compound	system	functional	remark	result
bare α-Al2O3(1-102)	ordered monolayer of the phosphonic acid C18H39O3P (R-PO(OH)2 → RPO3H* + H*, R = octadecyl, H* on a surface anion)	optB88-vdW on rev-vdW-DF2 geometries	this kind of calculation missed its lab check; at one density or more, protons moved, so the layer isn't quite the equation's product	packing density with the lowest energy per molecule (out of 2.74 and 4.11) 4.11 molecules/nm²
bare tetragonal SrTiO3(001), TiO2-ended	ordered monolayer of the thiol C6H6S (R-SH → RS* + H*, R = phenyl, H* on a surface anion)	rev-vdW-DF2	this kind of calculation missed its lab check; at one density or more, not every molecule is bonded to the surface; at one density or more, protons moved, so the layer isn't quite the equation's product	packing density with the lowest energy per molecule (out of 2.2, 3.3 and 4.95) 2.20 molecules/nm²
bare Ir(111)	ordered monolayer of the phosphonic acid C6H7O3P (R-PO(OH)2 → RPO3H* + ½ H2, R = phenyl)	r2SCAN+rVV10 on rev-vdW-DF2 geometries	this kind of calculation missed its lab check	packing density with the lowest energy per molecule (out of 3.93, 4.49 and 5.24) 3.93 molecules/nm²
adsorbate-free Ta(110) surface	ordered monolayer of the carboxylic acid C13H10O2 (R-COOH → RCOO* + ½ H2, R = biphenyl-4-yl)	rev-vdW-DF2	this kind of calculation missed its lab check; at one density or more, a carboxylate has bent over, and binds through its carbon too	packing density with the lowest energy per molecule (out of 3.72, 4.35 and 5.21) 3.72 molecules/nm²
adsorbate-free Ni(111) surface	ordered monolayer of the phosphonic acid C12H24F3O3P (R-PO(OH)2 → RPO3H* + ½ H2, R = 12,12,12-trifluorododecyl)	optB88-vdW on rev-vdW-DF2 geometries	this kind of calculation missed its lab check	packing density with the lowest energy per molecule (out of 3.21, 3.85 and 4.81) 3.21 molecules/nm²
bare hexagonal La2O3(0001)	ordered monolayer of the sulfonic acid C8H18O3S (R-SO3H → RSO3* + H*, R = octyl, H* on a surface anion)	rev-vdW-DF2	this kind of calculation missed its lab check; at one density or more, includes a rearrangement of the surface	packing density with the lowest energy per molecule (out of 2.99, 3.74 and 4.99) 3.74 molecules/nm²
(001) face of bare monoclinic ZrO2	ordered monolayer of the phosphonic acid C8H19O3P (R-PO(OH)2 → RPO3H* + H*, R = octyl, H* on a surface anion)	r2SCAN+rVV10 on rev-vdW-DF2 geometries	this kind of calculation missed its lab check; at one density or more, protons moved, so the layer isn't quite the equation's product; at one density or more, includes a rearrangement of the surface	packing density with the lowest energy per molecule (out of 2.48 and 3.73) 2.48 molecules/nm²
bare Al(111)	ordered monolayer of the phosphonic acid C11H23O3P (R-PO(OH)2 → RPO3H* + ½ H2, R = undec-10-enyl)	rev-vdW-DF2	this kind of calculation missed its lab check	packing density with the lowest energy per molecule (out of 3.63, 4.15 and 4.84) 3.63 molecules/nm²